Q: What does the free ion's multiplets give for tetragonal BaEuO2 (P4/nmm, tetragonal)?
A: The free f ion's effective moment at 300 K is 7.9 μB.

Task: estimate the the free ion's multiplets result for tetragonal PuNiSi3 (I4mm, tetragonal).
Answer: free f ion's effective moment at 300 K 1.4 μB